First-principles data

wurtzite GaN [P63mc], Sc incorporated on the Ga sublattice neighboring the N self-interstitial, charge +1, Cs symmetry, local vibrational mode: the 2nd highest of 2, in a phonon gap by RPBE at r2SCAN's lattice (remark: its lab check passed, but had no case like this) -> harmonic wavenumber ν̃ 382 1/cm
C vacancy near the Al2O3/4H-SiC(0001) interface, 4.0 Å into the 4H-SiC from interface 1, the Si face, (0001), of 4H-SiC against Al2O3, at a site bonded to 4 Si by r²SCAN (remark: one site in one model; the same calculation in HSE06 missed its lab check) -> effective correlation energy U for defect charge q = +1 0.21 eV, effective correlation energy U for defect charge q = 0 1.02 eV, effective correlation energy U for defect charge q = -1 0.05 eV